Simulation summary

Task: estimate the DFT-LDA result for a neutral oxygen self-interstitial in KH4MnO2Cl3 [P-1] (44-atom host supercell).
Answer: total magnetic moment per cell 20 μB and largest local spin magnetic moment μ_spin 4.790 μB

Q: What does r²SCAN+rVV10+SOC give for a two-dimensional crystal of Zr2TiS3Se3 [Cm] (number of layers: 1)?
A: The CBM depth below vacuum is 5.47 eV.

Task: estimate the GGA-PBEsol result for a thin film exposing the (110) face of VO2 (ca. 13 Å thick).
Answer: magnetic moment 0.33 Bohr magnetons per atom

Task: estimate the PBEsol+DMFT result for a neutral Ni vacancy in NiTl2OsO6 [Fm-3m] (40-atom cell) (remark: not the ground state).
Answer: largest long-lived d-shell local moment in the paramagnetic state 1.881 μB and largest equal-time local magnetic moment of any d shell 1.920 μB

Q: What does GGA-PBEsol give for the (11-20) surface plane of SrRhF6 [R-3m] (film thickness 7.2 Å)?
A: The E_vac − E_F is 7.38 eV.

Task: estimate the SevenNet-0 (machine-learned potential) result for the (1 1 0) surface plane of Mo5Ir4Ni [P4/mmm] (film thickness 7.7 Å).
Answer: surface formation energy 2.58 J/m2

Task: estimate the HSE06 hybrid DFT result for Sc5Ga3 [C2/m].
Answer: D(E) averaged from about 0.4 eV below to about 0.4 eV above E_F 0.552 states/eV per atom

Q: What does GGA-PBEsol give for WMn2Si [Cmmm]?
A: The VRH shear modulus G is 146.8 GPa, the Young's modulus (Voigt–Reuss–Hill average) is 376.8 GPa, the Poisson's ratio (Hill) is 0.284, the aggregate compressional wave velocity V_P is 6.562 km s⁻¹, the transverse sound velocity v_t of the polycrystalline aggregate is 3.606 km s⁻¹ and the elastic-constant Debye temperature T_D is 525.1 K.

Q: What does HSE06 hybrid DFT give for the (11-20) surface plane of SnTe [P6_3/mmc] (film thickness 10.8 Å)?
A: The E_vac − E_F is 4.12 eV.
When SnTe (Fm-3m) is measured, the work function is 5.1 eV (8e+20 carriers per cm³, p-type, from Al-Al2O3-SnTe junction, tunnelling).

Q: What does HSE12s give for the (1 1 0) surface plane of Rb2KOCl [Cmcm] (film thickness 7.9 Å)?
A: The ionization energy is 2.53 eV.

Q: What does GGA-PBEsol give for a neutral vacancy on the silicon sublattice (next to 3 Ge and 1 Si) in Ge3Si4C3 [Cm] (relative to the pure elements, supercell of 30 atoms)?
A: The defect formation energy is 0.53 eV.

Q: What does r2SCAN meta-GGA give for MgSc3Fe2 [P4/mmm]?
A: The volume per atom is 17.8 Å³ per atom.

Task: estimate the r²SCAN+rVV10 result for SnGeTe3 [P-31m].
Answer: cell length a 7.158 angstrom and lattice parameter c 7.155 angstrom

Task: estimate the GGA-PBEsol result for the (100) surface of Ga5PAs4 [I-4m2] (7.9 Å film).
Answer: ionization energy 5.02 eV

Q: What does r2SCAN meta-GGA give for a phosphorus substitutional on selenium (site 3 of 7) in Zr2Pt2SSe7 [P3m1] (1 of 21 replaced)?
A: The D(E) averaged from about 0.4 eV below to about 0.4 eV above E_F is 0.140 states/eV per atom.

Task: estimate the HSE06 hybrid DFT result for the (100) surface of SrLa4Se5 [I4/mmm] (8.5 Å film).
Answer: D(E) averaged from about 0.2 eV below to about 0.2 eV above E_F 0.413 states/eV per atom

Q: What does GGA-PBEsol give for a neutral vacancy on the tantalum sublattice in ZrTaSi [P4/nmm] (relative to the pure elements, supercell of 24 atoms)?
A: The defect formation energy is 2.30 eV.

Task: estimate the r2SCAN meta-GGA result for Pt substituting for Ag in Ag [Fm-3m] (6.25% Pt).
Answer: cell length a 4.091 angstrom, average nearest-neighbor distance at the 12-coordinate dopant site 2.879 angstrom and atomic volume change ΔΩ/Ω_0 -1.038 %

Q: What does r²SCAN+rVV10 give for Al2In2PAsSb2 [Amm2] (remark: doubtful: it includes the strain energy of another functional's geometry)?
A: The formation energy per atom is -0.30 eV per atom.

Q: What does r2SCAN meta-GGA give for the (100) surface of Rb3AuI2 [I4/mmm] (7.6 Å film)?
A: The CBM depth below vacuum is 1.82 eV.

Q: What does GGA-PBEsol give for an arsenic substitutional on sulfur in SrLa2S2F4 [I4/mmm] (1 of 8 replaced)?
A: The total magnetic moment per cell is 1 μB and the largest local spin magnetic moment μ_spin is 0.493 μB.

Task: estimate the r2SCAN meta-GGA result for the (11-20) surface plane of RuCo3Ni3 [R3m] (film thickness 5.0 Å).
Answer: surface formation energy 2.46 J/m2

Q: What does r2SCAN meta-GGA give for Ca4Cu8SiGeAs6 [I-42m]?
A: The D(E) averaged from about 0.4 eV below to about 0.4 eV above E_F is 0.268 states/eV per atom and the ΔE_mix vs. P-4m2 Ca2Cu4GeAs3 and P-4m2 Ca2Cu4SiAs3 is -1.069 meV per atom.

Task: estimate the GGA-PBEsol result for a neutral vacancy on the gold sublattice in Ba2AgAuAs2 [P-6m2] (relative to the pure elements, supercell of 24 atoms).
Answer: defect formation energy 0.95 eV